{"formula": "Sr2Ir", "case": "thin (110)-oriented layer, about 8 Å thick, with Pt for the outermost Ir", "xc": "PBEsol", "workfunction [eV]": 2.77}
{"formula": "tetragonal MgPd5Ag4(110) slab", "sg": "P4/mmm, #123", "case": "8.9 Å film", "xc": "PBEsol", "workfunction [eV]": 4.74}
{"formula": "trigonal Au3CuIn2Sn6(10-10) slab", "sg": "P-3m1, #164", "case": "3.8 Å film", "xc": "rev-vdW-DF2", "workfunction [eV]": 4.35}
{"formula": "Nb3Si2", "sg": "P4/mbm", "case": "(100) surface, 10.1 Å film", "xc": "PBEsol", "workfunction [eV]": 4.36}
{"formula": "Ti2V3C4", "sg": "C2/m", "case": "(001) surface, 6.3 Å film", "xc": "r²SCAN", "workfunction [eV]": 3.11}
{"formula": "hexagonal Y3CuAl3Ge2(10-10) slab", "sg": "P-62m, #189", "case": "12.0 Å film", "xc": "LDA", "workfunction [eV]": 3.23}
{"formula": "Ir6NiGa5", "case": "thin (001)-oriented layer, about 13 Å thick ({110} on the underlying cubic axes), with In for the outermost Ga", "xc": "HSE06", "remark": "doubtful", "workfunction [eV]": 4.71}
{"formula": "Ta2NbRu2Cu", "case": "thin (110)-oriented layer, about 8 Å thick, with Ni for the outermost Ru", "xc": "r²SCAN", "workfunction [eV]": 4.03}
{"formula": "tetragonal Cu8In(100) slab", "sg": "I4/mmm, #139", "case": "15.5 Å film", "xc": "PBEsol", "workfunction [eV]": 4.42}
{"formula": "monoclinic CaSc2Zn9(100) slab", "sg": "C2/m, #12", "case": "12.8 Å film", "xc": "HSE06", "workfunction [eV]": 3.86}
{"formula": "tetragonal IrRh2Zn(100) slab", "sg": "I-4m2, #119", "case": "5.7 Å film", "xc": "rVV10", "workfunction [eV]": 5.25}
{"formula": "SrAuBi2", "case": "thin (100)-oriented layer, about 7 Å thick (on the ordered crystal's own axes), with Ba for the outermost Sr", "xc": "r²SCAN", "workfunction [eV]": 3.11}
{"formula": "rhombohedral PtNi3(10-10) slab", "sg": "R-3m, #166", "case": "6.8 Å film", "xc": "BEEF-vdW", "workfunction [eV]": 5.19}
{"formula": "Sc2TaNbGe2", "case": "thin (001)-oriented layer, about 15 Å thick, with Hf for the outermost Sc", "xc": "HSE06", "workfunction [eV]": 2.89}
{"formula": "tetragonal Hf2Pt3Pd(110) slab", "sg": "P4mm, #99", "case": "9.7 Å film", "xc": "r2SCAN+SOC", "workfunction [eV]": 4.46}
{"formula": "CaIrB", "sg": "C2/m", "case": "(110) surface, 10.9 Å film", "xc": "TASK", "workfunction [eV]": 3.11}